Within r2SCAN with HSE06 band edges, titanium-site copper (Cu_Ti) in tetragonal barium titanate in P4mm, No. 99 (remark: the perfect host is probably unstable at 0 K; this method missed its lab check on levels) is found to have a classical barrier height Eb for radiationless electron capture at defect charge -1 of 0.39 eV.